Simulation summary

## ordered Al<sub>0.5</sub>Ga<sub>0.5</sub>Te<sub>0.5</sub>Se<sub>0.5</sub>, 2D sheet
PET-OMAD-S (machine-learned potential) results
ΔE<sub>mix</sub> vs. isostructural 2D Al<sub>2</sub>TeSe and 2D Ga<sub>2</sub>TeSe: -14.74 meV/atom

## AlGa<sub>5</sub>Te<sub>3</sub>Se<sub>3</sub>, 2D sheet
PET-OMAD-S (machine-learned potential) results
remark: doubtful: the cell and its end members may not have kept one structure
ΔE<sub>mix</sub> vs. isostructural 2D Al<sub>2</sub>TeSe and 2D Ga<sub>2</sub>TeSe: 7.006 meV/atom